When the N_O defect in amorphous InGaZnO4 with a low mass density of 4.75 g cm⁻³ (EF = E_CBM, μ referenced to ½N2 and ½O2) is calculated with HSE06 hybrid DFT (remark: a learned potential made the glass; not checked against measurements, and a related check on crystals missed), the formation energy standard deviation among defect sites, charge +1 is 0.48 eV and the formation energy standard deviation among defect sites, charge -1 is 0.32 eV.

When two H at a single O vacancy site in amorphous In Ga Zn oxide with In, Ga and Zn in the atomic ratio 5:1:3 (EF = E_CBM, μ referenced to ½O2 and ½H2) is calculated with HSE06 (relaxed in HSE06) (remark: a learned potential made the glass; not checked against measurements), the formation energy standard deviation among defect sites, charge +2 is 0.34 eV and the formation energy standard deviation among defect sites, charge 0 is 0.59 eV.

We ran DD-PBE0 on interstitial H in a non-crystalline In-Ga-Zn mixed oxide (In:Ga:Zn = 1:4:1 by moles of metal) (Fermi level at the conduction band edge, relative to ½H2) (remark: a learned potential made the glass; not checked against measurements) and found that its formation energy standard deviation among defect sites, charge +1 is 0.28 eV and its standard deviation of E_form across sites for q = -1 (only the hydride included at q = -1) is 0.42 eV.